| formula | case | theory | remark | energy of the segregated solute minus that of the solute on a substitutional site in bulk HfO2 [eV] |
|---|---|---|---|---|
| Ti on the Hf sublattice at the (110) twin boundary of monoclinic HfO2 | substituting on the most open Hf site, charge 0, one solute atom per 1.15 nm² | DFT (r2SCAN) | not checked against measurements | -0.36 |